Formula  Symmetry  Case  Functional  Remark  Result  experimental value
InGaAl2Sb2As2  Cm, #8  -  PET-MAD-S 1.6 (machine-learned potential)  without LO-TO splitting  highest zone-center phonon frequency 337 cm⁻¹  -
HgZn4SSe4  R3m, #160  -  r2SCAN+SOC  -  mean electron effective mass 0.10 electron masses  -
HfZrPt2Ga4  Amm2, #38  at 12 GPa  PBEsol  without LO-TO splitting  highest zone-center phonon frequency 282 cm⁻¹  -
InAuSb2  P3m1, #156  -  PBEsol  -  formation energy 0.11 eV per atom  -
Na2MgSiSe4  I-42m, #121  -  HSE06  -  computed band gap 3.15 eV  -
Cu2InAlS2Se2  C2, #5  -  revTPSS  doubtful: it includes the strain energy of another functional's geometry  formation energy -0.50 eV per atom  -
LuZrPd2Sb2  P-3m1, #164  -  r2SCAN  -  volume 20.7 Å³ per atom  -
iridium monoboride  P4/nmm, #129  -  optB88-vdW  -  volume 10.9 Å³ per atom  -
NaSrTeI  R3m, #160  -  r2SCAN  -  density 4.086 g/cm³; mean distance to the nearest neighbour 3.250 Å; lattice constant a 4.749 Å; lattice constant c 22.79 Å; mean distance from the Sr site to its 6 nearest neighbours 3.345 Å  -
Mg2TaO3  C2/m  -  MGGAC  -  density of states within about 0.4 eV of the Fermi level 0.295 states/eV per atom  -
Zn4As2IBr  I-4  -  rev-vdW-DF2  -  mean electron effective mass 0.10 electron masses  -
La4Pt  P2/m, #10  -  r2SCAN  -  bulk modulus 26 GPa  -
Mn8CN  Fm-3m, #225  -  PBEsol  doubtful  density of states within about 0.2 eV of the Fermi level 0.955 states/eV per atom; spin polarisation near the Fermi level 57.92 %; shear modulus (Hill average) 168.0 GPa; Young's modulus (Hill average) 409.3 GPa; elastic constant C11 548.9 GPa; elastic constant C12 88.26 GPa  -
NbV2C2  R-3m, #166  -  HSE06  -  computed band gap 0.00 eV  -
sodium cyanide  Pnma, #62  -  r2SCAN+D4  -  mean electronic relative permittivity 1.661; long-wavelength refractive index (mean over directions) 1.289  NaCN (Fm-3m): refractive index 1.452 (at 589 nm, 298 K)
PtCu  P4/mmm, #123  on the lattice of PtPd  r2SCAN  -  resistivity times mean free path, ρλ (in the basal plane) 6.791 10⁻¹⁶ Ω m²; resistivity times mean free path, ρλ (along c) 13.15 10⁻¹⁶ Ω m²  -
YCuP  P-62m, #189  -  r2SCAN+SOC  -  density of states within about 0.2 eV of the Fermi level 0.791 states/eV per atom  -
Y2In2GaN5  R-3m, #166  -2.25% biaxial strain in the (10-10) plane, other dimensions held  r2SCAN+SOC  -  energy relative to the unstrained cell 18.24 meV/atom; mean in-plane stress, positive in tension -10.78 GPa  -
Sc6Bi2PS3  C2/m  -  HSE06  -  volume 20.7 Å³ per atom  -
Sc2ZnGa  P4/mmm  -  r2SCAN+rVV10  doubtful: it includes the strain energy of another functional's geometry  formation energy -0.57 eV per atom  -
Cs3AgMoWO8  P3m1, #156  -  r2SCAN  without LO-TO splitting  highest zone-center phonon frequency 936 cm⁻¹  -
Ba2LiAgP2  C2/m, #12  -  PBEsol  -  longitudinal speed of sound in a polycrystal 4.338 km/s; transverse speed of sound in a polycrystal 2.578 km/s; elastic Debye temperature 291.4 K  -
BaAg2MoS4  I222, #23  -  HSE06  not the ground state  computed band gap 1.18 eV  -
Ga2AlNP2  P3m1, #156  +3% biaxial strain in the (0001) plane, other dimensions held  TM  -  mean in-plane stress, positive in tension 6.326 GPa  -
Zn6Se5S  P31m  -  PBEsol  -  mean electron effective mass 0.11 electron masses  -
Fe7NiN2  I4/mmm, #139  -  HSE06  -  computed band gap 0.00 eV  -
CaB2SiS6  P1, #1  -  r2SCAN  -  formation energy -0.94 eV per atom  -
Hf2ZrS4Te2  P3m1, #156  at 4 GPa  optB88-vdW  -  volume 22.9 Å³ per atom  -
CuAuCdSiTe4  I-4, #82  -  revPBE0  -  computed smallest direct gap 1.527 eV  -
AuSn2  Pnnm, #58  +3% biaxial strain in the (010) plane  HSE06  -  lowest optical phonon at the zone centre (negative if imaginary) 41.35 cm⁻¹  -
AgZn3  I4/mmm, #139  -  r2SCAN+SOC  -  density of states within about 0.2 eV of the Fermi level 0.250 states/eV per atom  -
Cr2AlGaS6  Cm  -  HSE06  -  net magnetic moment 0.60 μB per atom  -